First-principles data

* Na₂MoF₆ (space group #162), neutral native F interstitial, simulation box of 27 atoms: HSE06 (remark: doubtful) calculated max. energy gap near EF 2.468 eV, calculated HOMO-LUMO energy gap ΔEHL 1.228 eV, cell spin magnetic moment 3 μ_B, maximum local spin moment 1.734 μ_B
* BaSr₄Ca (space group #123): rev-vdW-DF2 (remark: doubtful: it includes the strain energy of another functional's geometry) E_form 0.0 eV atom⁻¹
* Au₆CuIn₂ (space group #136), (001) surface, slab thickness = 6.0 Å: PET-OMat-S (machine-learned potential) γ_surf 0.8 J m⁻²
* ZrP₂S₆ (space group #84), C on the P site, 1 of 8 replaced: SevenNet-0 (machine-learned potential) substitution energy 1.9 eV
* monoclinic zirconium molybdate (space group #15), Sc on the Zr site, 1 of 4 replaced: PBEsol substitution energy 2.8 eV
* BaAu₂O₂ (space group #141), neutral interstitial H, 30-atom cell, chemical potentials of the pure elements: HSE06 energy of formation 0.6 eV
* La2Cu4P3 (space group I-4m2): r²SCAN atomic volume 18 Å^3/atom
* CoPt₂ (space group #139): HSE03 calculated band-gap energy 0.0 eV